Q: What does G0W0@ωB97X-D3(BJ)//ωB97X-D3(BJ) give for gaseous MoF2(NH2) (name: amidodifluoromolybdenum) (remark: not checked against measurements)?
A: The vertical ionization energy from occupied level 7 (counted from the HOMO, degenerate levels as one) is 14.7 eV, the vertical ionization energy from occupied level 8 (counted from the HOMO, degenerate levels as one) is 15.1 eV, the vertical ionization energy from occupied level 9 (counted from the HOMO, degenerate levels as one) is 15.3 eV, the vertical ionization energy from occupied level 10 (counted from the HOMO, degenerate levels as one) is 15.6 eV, the vertical ionization energy from occupied level 11 (counted from the HOMO, degenerate levels as one) is 17.3 eV and the vertical ionization energy from occupied level 12 (counted from the HOMO, degenerate levels as one) is 26.9 eV.

Q: What does G0W0@ωB97X-D3(BJ)//ωB97X-D3(BJ) give for gaseous RuF6 (name: ruthenium hexafluoride) (remark: not checked against measurements)?
A: The vertical ionization energy from occupied level 7 (counted from the HOMO, degenerate levels as one) is 17.1 eV, the vertical ionization energy from occupied level 8 (counted from the HOMO, degenerate levels as one) is 17.7 eV, the vertical ionization energy from occupied level 9 (counted from the HOMO, degenerate levels as one) is 18.5 eV, the vertical ionization energy from occupied level 10 (counted from the HOMO, degenerate levels as one) is 19.3 eV, the vertical ionization energy from occupied level 11 (counted from the HOMO, degenerate levels as one) is 19.8 eV and the vertical ionization energy from occupied level 12 (counted from the HOMO, degenerate levels as one) is 19.9 eV.

Task: estimate the G0W0@ωB97X-D3(BJ)//ωB97X-D3(BJ) result for gaseous AsH(vinyl) (name: hydrido(vinyl)arsenic) (remark: not checked against measurements).
Answer: vertical ionization energy from occupied level 7 (counted from the HOMO, degenerate levels as one) 14.3 eV, vertical ionization energy from occupied level 8 (counted from the HOMO, degenerate levels as one) 16.0 eV, vertical ionization energy from occupied level 9 (counted from the HOMO, degenerate levels as one) 18.1 eV, vertical ionization energy from occupied level 10 (counted from the HOMO, degenerate levels as one) 18.4 eV, vertical ionization energy from occupied level 11 (counted from the HOMO, degenerate levels as one) 20.1 eV and vertical ionization energy from occupied level 12 (counted from the HOMO, degenerate levels as one) 20.6 eV

Task: estimate the G0W0@ωB97X-D3(BJ)//ωB97X-D3(BJ) result for gaseous Ta(NtBu)H3 (name: (tert-butylimido)trihydridotantalum) (remark: not checked against measurements).
Answer: vertical ionization energy from occupied level 7 (counted from the HOMO, degenerate levels as one) 14.0 eV, vertical ionization energy from occupied level 8 (counted from the HOMO, degenerate levels as one) 15.3 eV, vertical ionization energy from occupied level 9 (counted from the HOMO, degenerate levels as one) 15.6 eV, vertical ionization energy from occupied level 10 (counted from the HOMO, degenerate levels as one) 17.8 eV, vertical ionization energy from occupied level 11 (counted from the HOMO, degenerate levels as one) 22.4 eV and vertical ionization energy from occupied level 12 (counted from the HOMO, degenerate levels as one) 23.0 eV